Simulation summary

| Compound | Case | Functional | Remark | Result |
|---|---|---|---|---|
| TiN(111)/Hf0.5Zr0.5O2 (orthorhombic)/TiN(111) + 5.6 O/nm² | O atom (bonded to 1 Si at 1.65 Å, 1 Zr at 2.11 Å and 1 Hf at 2.12 Å; bonded to the added Si; 3.8 Å into the orthorhombic Hf0.5Zr0.5O2 from the electrode's outer plane that the polarization points away from) at Si on Zr's site (3.2 Å into the orthorhombic Hf0.5Zr0.5O2 from the electrode's outer plane that the polarization points away from) in a stack | r²SCAN ΔSCF | atoms' shifts narrowly missed their lab check; one small model of the interface; the oxide has a head-to-head domain wall; the shift's zero is unsure by a few tenths of an eV | core-level O 1s binding-energy shift (relative to the mean line 3 to 5.5 Å from the metal in the orthorhombic Hf0.5Zr0.5O2 without the defect) 0.46 eV |
| Si4O5N2 on Si(001) | O atom (bonded to 2 Si at 1.62 to 1.64 Å with an angle of 136°; 2.7 Å from the defect's centre; 0.1 Å into the Si from the interface) at interstitial O (charge 0; 0.5 Å into the Si from the interface) in a stack | r²SCAN ΔSCF on HSE06 geometries | atoms' shifts narrowly missed their lab check; one small model of the interface; includes this model's interface dipole | core-level O 1s binding-energy shift (relative to the mean line inside the amorphous Si4O5N2 without the defect) -0.85 eV |
| a-InZnO (In:Zn = 1:1) | O atom (neighbours Zn at 1.88 Å (which has 4 O), In at 2.03 Å (5 O), In at 2.16 Å (5 O); 3.18 Å from the defect) at an O vacancy with one H 3.4 Å away (charge -1; as H on metal; the missing O was bonded to 3 In and 1 Zn; the metals nearest to the vacant site are Zn at 1.6 Å, In at 1.9 Å, In at 1.9 Å, In at 2.8 Å and In at 3.4 Å) | r²SCAN ΔSCF | not checked against measurements; a learned potential made the glass; it may ionize in a larger cell; metals trap two of the electrons, and in HSE06 such forms are almost never as stable as charge +1; without the cell's charged background, about 0.2 eV higher per unit of positive charge | core-level O 1s binding-energy shift (relative to its element's mean in the defect-free film) -0.41 eV |
| amorphous phase of In-Ga-Zn-O with 3:2:1 cation stoichiometry | O atom (neighbours Ga at 1.89 Å (which has 4 O), In at 2.25 Å (5 O), In at 2.35 Å (6 O), In at 2.36 Å (5 O); 2.48 Å from the defect) at an O vacancy holding one H (charge +1; as H on metal; the missing O was bonded to 4 In; nearest metals In at 2.0 Å, In at 2.2 Å, In at 2.2 Å, In at 2.3 Å and Ga at 3.3 Å) | r²SCAN ΔSCF | not checked against measurements; a learned potential made the glass; without the cell's charged background, about 0.2 eV higher per unit of positive charge | core-level O 1s binding-energy shift (relative to its element's mean in the defect-free film) -0.11 eV |
| all-amorphous Al2O3-on-InGaZnO4 stack | O atom (bonded to 1 Al at 1.77 Å and 2 In at 2.02 to 2.15 Å; 3.1 Å from the defect's centre; 2.0 Å into the amorphous InGaZnO4 from the interface) at an O vacancy with added S (charge 0; 1.6 Å into the amorphous InGaZnO4 from the interface) in a stack | r²SCAN ΔSCF on HSE06 geometries | atoms' shifts narrowly missed their lab check; one small model of the interface | core-level O 1s binding-energy shift (relative to the same atom without the defect) 0.30 eV |
| a-GaZnO (Ga:Zn = 1:5) | O atom (neighbours Ga at 1.89 Å (which has 4 O), Zn at 1.97 Å (3 O), Zn at 2.06 Å (4 O), Zn at 2.28 Å (5 O); 2.22 Å from the defect) at an O vacancy (charge +2; the missing O was bonded to 4 Zn; nearest metals Zn at 2.1 Å, Zn at 2.4 Å, Zn at 2.6 Å, Zn at 3.0 Å and Ga at 3.2 Å) | LAK ΔSCF on r²SCAN geometries | not checked against measurements; a learned potential made the glass; includes a lasting rearrangement of the glass; without the cell's charged background, about 0.2 eV higher per unit of positive charge | core-level O 1s binding-energy shift (relative to its element's mean in the defect-free film) 0.79 eV |
| SiO2-covered 4H-SiC(1-100) | O atom (bonded to 1 C at 1.18 Å; bonded to the added C; 2.0 Å into the amorphous SiO2 from the interface) at interstitial C (charge -1; spin moment 1 μB; 1.1 Å into the amorphous SiO2 from the interface) in a stack | HSE06 ΔSCF | atoms' shifts narrowly missed their lab check; one small model of the interface; the mean of any spin-split line; includes a wider rearrangement of the stack; atoms move off their sites | core-level O 1s binding-energy shift (relative to the mean line inside the amorphous SiO2 without the defect) -0.59 eV |
| amorphous HfO2 on monolayer MoS2 | O atom (bonded to 3 Hf at 1.97 to 2.20 Å; 2.1 Å from the defect's centre; 3.3 Å into the amorphous HfO2 from the interface) at an O vacancy (charge 0; 4.2 Å into the amorphous HfO2 from the interface) in a stack | PBEsol ΔSCF on HSE06+D3(BJ) geometries | atoms' shifts narrowly missed their lab check; one small model of the interface | core-level O 1s binding-energy shift (relative to the mean line inside the amorphous HfO2 without the defect) 0.18 eV; initial-state part of the O 1s shift (relative to the mean line inside the amorphous HfO2 without the defect) 0.31 eV; final-state (screening) part of the O 1s shift (relative to the mean line inside the amorphous HfO2 without the defect) -0.13 eV |